- InGaN2 in Cm, Si substituting for Ga (site 2 of 3), 1 in 9: PBEsol substitutional energy -0.72 eV
- In2Hg5Te8 in I-4m2, silver substitutional on mercury (Ag_Hg) (site 1 of 2), site fraction 1/10: r2SCAN (remark: doubtful: it includes the strain energy of another functional's geometry) substitutional energy 0.59 eV
- BiCu in P63/mmc, silicon substitutional on bismuth (Si_Bi), site fraction 1/16: PET-OMat-S (machine-learned potential) substitutional energy 0.41 eV
- BaMg2Bi2 in P-3m1, Sb substituting for Bi, 1 in 12: r²SCAN+rVV10 (remark: doubtful: it includes the strain energy of another functional's geometry) substitutional energy -0.44 eV
- SrRuO3 in Imma, Ca substituting for Sr, 1 in 6: MACE-MPA-0 (machine-learned potential) substitutional energy -0.03 eV
- maslovite (BiPtTe), selenium substitutional on tellurium (Se_Te), site fraction 1/8: LDA (remark: doubtful: it includes the strain energy of another functional's geometry) substitutional energy 0.04 eV
- AlGa3N4 in P-43m, B substituting for Al, 1 in 4: r2SCAN substitutional energy 2.32 eV
- TaWS3Se in P3m1, V substituting for Ta, 1 in 4: PBE+D3(BJ) substitutional energy 0.31 eV
- AlLaSrO4 in I4mm, mercury substitutional on aluminum (Hg_Al), site fraction 1/5: r2SCAN substitutional energy 10.77 eV
- SnHfO4 in P-3m1, phosphorus substitutional on oxygen (P_O) (next to 3 Sn), site fraction 1/16: PBE+D3(BJ) substitutional energy 4.70 eV
- Hf2Si2SeS in P4mm, C substituting for S, 1 in 4: PBE substitutional energy 3.48 eV
- GaIn2Sb3 in P3m1, hafnium substitutional on indium (Hf_In) (site 2 of 2), site fraction 1/8: r2SCAN substitutional energy 1.19 eV
- W2SSeTe2 in P3m1, Cl substituting for Te (site 1 of 2), 1 in 8: r²SCAN+rVV10 substitutional energy 0.12 eV
- ordered Cd0.25Zn0.75Se in P-43m, indium substitutional on cadmium (In_Cd), site fraction 1/4: PBEsol substitutional energy 1.14 eV
- MnCoB4 in Pmm2, Al substituting for Co, 1 in 4: PBEsol substitutional energy 1.92 eV
- Al7CuLa2 in P4mm, iron substitutional on copper (Fe_Cu), site fraction 1/4: r²SCAN+rVV10 (remark: doubtful: it includes the strain energy of another functional's geometry) substitutional energy 1.29 eV
- ordered Ga0.6Al0.4N in I-4m2, lead substitutional on gallium (Pb_Ga) (site 2 of 2), site fraction 1/15: PBE substitutional energy 4.25 eV
- η-Zn2Mg in P63/mmc, gold substitutional on magnesium (Au_Mg), site fraction 1/12: PBEsol (remark: doubtful) substitutional energy -0.04 eV
- pyrite-type IrS2, niobium substitutional on iridium (Nb_Ir), site fraction 1/8: MACE-MPA-0 (machine-learned potential) substitutional energy -0.67 eV
- W in Im-3m, Nb substituting for W, 1 in 32: PBEsol substitutional energy -0.34 eV
- rocksalt TiC, manganese substitutional on titanium (Mn_Ti), site fraction 1/16: r2SCAN substitutional energy 2.59 eV
- Hg3S2Te in P3m1, manganese substitutional on mercury (Mn_Hg) (next to 3 S and 1 Te), site fraction 1/12: PBEsol (remark: doubtful: it includes the strain energy of another functional's geometry) substitutional energy 0.10 eV
- ordered CdS0.25Se0.75 in P3m1, bismuth substitutional on selenium (Bi_Se) (site 2 of 3), site fraction 1/12: PBE+D3(BJ) (remark: doubtful: it includes the strain energy of another functional's geometry) substitutional energy 2.46 eV
- L21 AlRu2Nb, zinc substitutional on aluminum (Zn_Al), site fraction 1/8: SevenNet-l3i5 (machine-learned potential) substitutional energy 1.47 eV